Compound  Symmetry  Case  Functional  Remark  Result
Si(111) surface with all other surface sites capped by H  -  reaction GeCl4(g) → GeCl3* + Cl* (dissociative adsorption) at two neighbouring top atoms (bare Si and bare Si), 1.15 nm² surface cell  transition-state theory on HSE06-D3(BJ)//r2SCAN+rVV10  r2SCAN+rVV10 missed its lab check on barriers  base-10 logarithm of the rate constant (s⁻¹) at 1000 °C, with the adsorbed state as the initial state 12.3
single Ru adatom at a type-A step edge (square microfacet) of Ru(0001) with every third edge atom replaced by Ta  -  -  r2SCAN+rVV10  this method missed its lab check on metal adatoms; the slab's magnetism may be an artefact; the added element's arrangement is assumed  E_ads at the step foot (vs. free atom, negative = bound) -6.417 eV
amorphous indium gallium zinc oxide with an atomic ratio of In:Ga:Zn = 1:4:1  -  Ga atom (bonded to 4 O; 3.22 Å from the defect) at an O vacancy holding one H (charge -1; as H on metal; the missing O was bonded to 1 In and 2 Ga; nearest metals Ga at 1.7 Å, In at 1.8 Å, Ga at 2.3 Å, Ga at 3.2 Å and Ga at 3.3 Å)  LAK on r2SCAN geometries  such values missed their lab check; a learned potential made the glass; metals trap two of the electrons, and in HSE06 such forms are almost never as stable as charge +1  C_Q(⁷¹Ga) -13.1 MHz
InGaZnO4  P2/m, monoclinic  Li-for-Zn substitution next to an interstitial H atom, Ga and Zn ordered in rows, charge +1, spin 1/2, about C1 symmetry, nucleus: Zn with 4 O at 1.93 to 1.98 Å, 2.53 Å from the atom with the most spin  PBEsol on HSE06 geometries  -  eQV_zz/h (⁶⁷Zn) -6.49 MHz; integrated spin magnetization in the atom's Voronoi volume 0.023 electrons
amorphous indium gallium zinc oxide with an atomic ratio of In:Ga:Zn = 1:1:4  -  O atom (neighbours Zn at 1.92 Å (which has 4 O), Zn at 1.95 Å (4 O), In at 2.15 Å (6 O); 2.3 Å from the defect) at an O vacancy (charge +2; the missing O was bonded to 2 In, 1 Ga and 1 Zn; nearest metals In at 1.9 Å, Zn at 2.0 Å, Ga at 2.4 Å, In at 2.6 Å and Zn at 3.2 Å), broadening = 1 eV, energy calibrated to expt. ZnO peak  LAK with a full core hole on r2SCAN geometries  not checked against measurements; a learned potential made the glass  X-ray absorption cross-section σ at O K-edge peak 1 of 3 1.09 Mb; oxygen K-edge photoabsorption cross section at peak 2 of 3 0.47 Mb; O K-edge NEXAFS cross section at the 3rd of 3 maxima 0.40 Mb
the gas-phase ion-pair formation e⁻ + SiEt3Cl → SiEt3⁺ + Cl⁻ + e⁻  -  -  ωB97M-V//ωB97X-D3(BJ)  not checked against measurements  thermochemical threshold at 0 K 7.45 eV
gaseous MnO2F  -  name: fluorodioxomanganese  CCSD(T)//ωB97X-D3(BJ)  not checked against measurements; a ground state's spin is unsure  negative-ion vertical detachment energy 3.86 eV
amorphous HfO2 with 6.7 OH/nm²  -  reaction PH3 → PH2* + H* (with the H going to the surface's O), 1.19 nm² supercell, gas pressure 10 Pa  transition-state theory on optB88-vdW//r2SCAN+rVV10  r2SCAN+rVV10 missed its lab check on sticking probabilities; one patch of a glass that a learned potential made; other bonds change too; the product can fall back, so it assumes a further step that takes 1 s  log10 of the net rate per site in s⁻¹ at 150 °C, for this reaction in the absence of competing ones -14.7; log10 of the net rate per site in s⁻¹ at 250 °C, for this reaction in the absence of competing ones -14.2; log10 of the net rate per site in s⁻¹ at 350 °C, for this reaction in the absence of competing ones -13.8; log10 of the net rate per site in s⁻¹ at 450 °C, for this reaction in the absence of competing ones -13.5